DFT results

ZnPd$_2$Y$_4$ (R$\bar{3}$m) by DFT-r2SCAN -> 4d orbital population per Y atom (occupied states) 2.1, barycentre of the filled part of the Y 4d band referenced to the Fermi energy -1.91 eV, 4d orbital population per Pd atom (occupied states) 9.2, barycentre of the filled part of the Pd 4d band referenced to the Fermi energy -3.58 eV, 3d orbital population per Zn atom (occupied states) 9.9, barycentre of the filled part of the Zn 3d band referenced to the Fermi energy -7.32 eV
KSr2USe5 (Immm) by r2SCAN+rVV10 -> 3p orbital population per K atom (occupied states) 6.0, occupied K 3p band centre relative to the VBM -14.13 eV, 6d orbital population per U atom (occupied states) 2.8, 5f orbital population per U atom (occupied states) 2.9, occupied U 5f band centre relative to the VBM -1.17 eV, 4p orbital population per Se atom (occupied states) 4.8
MnZn$_2$SbO$_6$ (P1) by r2SCAN+U -> 3d orbital population per Zn atom (occupied states) 9.9, occupied Zn 3d band centre relative to the VBM -4.69 eV, 3d orbital population per Mn atom (occupied states) 4.9, occupied Mn 3d band centre relative to the VBM -3.47 eV, 5s orbital population per Sb atom (occupied states) 0.7, occupied Sb 5s band centre relative to the VBM -8.66 eV
Ga$_2$Pd$_3$S$_2$ (R$\bar{3}$m) by DFT-r2SCAN -> 3p orbital population per S atom (occupied states) 4.4, barycentre of the filled part of the S 3p band referenced to the Fermi energy -4.19 eV
VP$_4$O$_{12}$ (Pbcn) by r2SCAN+U -> 3d orbital population per V atom (occupied states) 2.9, occupied V 3d band centre relative to the VBM -3.83 eV, 3p orbital population per P atom (occupied states) 1.1, occupied P 3p band centre relative to the VBM -6.56 eV, 2p orbital population per O atom (occupied states) 4.9, occupied O 2p band centre relative to the VBM -3.94 eV
C$_{16}$H$_6$CoN$_{10}$ (P2$_1$/c) by r2SCAN+rVV10 -> 1s orbital population per H atom (occupied states) 0.6, occupied H 1s band centre relative to the VBM -6.05 eV
Hf2TiAuC (P4/mmm) by DFT-r2SCAN -> 5d orbital population per Hf atom (occupied states) 3.0, barycentre of the filled part of the Hf 5d band referenced to the Fermi energy -2.77 eV, 3d orbital population per Ti atom (occupied states) 2.8, barycentre of the filled part of the Ti 3d band referenced to the Fermi energy -2.09 eV, 5d orbital population per Au atom (occupied states) 9.4, barycentre of the filled part of the Au 5d band referenced to the Fermi energy -5.08 eV
IrAgS$_2$ (P2$_1$/m) by DFT-r2SCAN -> 4d orbital population per Ag atom (occupied states) 9.8, occupied Ag 4d band centre relative to the VBM -3.93 eV, 5d orbital population per Ir atom (occupied states) 7.6, occupied Ir 5d band centre relative to the VBM -2.64 eV, 3p orbital population per S atom (occupied states) 4.5, occupied S 3p band centre relative to the VBM -4.19 eV
CsRu(PO4)2 (P-3) by DFT-r2SCAN -> 5p orbital population per Cs atom (occupied states) 6.0, occupied Cs 5p band centre relative to the VBM -5.64 eV, 4d orbital population per Ru atom (occupied states) 5.6, occupied Ru 4d band centre relative to the VBM -4.37 eV, 3p orbital population per P atom (occupied states) 1.1, occupied P 3p band centre relative to the VBM -5.33 eV
AlPt$_2$Ti$_2$Sb (I$\bar{4}$2d) by DFT-r2SCAN -> 5s orbital population per Sb atom (occupied states) 1.6, occupied Sb 5s band centre relative to the VBM -10.01 eV, 5p orbital population per Sb atom (occupied states) 3.7, occupied Sb 5p band centre relative to the VBM -3.58 eV
half-Heusler BiRhTi by DFT-r2SCAN -> 3d orbital population per Ti atom (occupied states) 2.8, occupied Ti 3d band centre relative to the VBM -1.65 eV, 4d orbital population per Rh atom (occupied states) 8.4, occupied Rh 4d band centre relative to the VBM -2.82 eV, 6s orbital population per Bi atom (occupied states) 1.6, occupied Bi 6s band centre relative to the VBM -11.51 eV
IrAuTe$_4$ (P2/m) by r2SCAN+rVV10 -> 5p orbital population per Te atom (occupied states) 4.1, barycentre of the filled part of the Te 5p band referenced to the Fermi energy -3.76 eV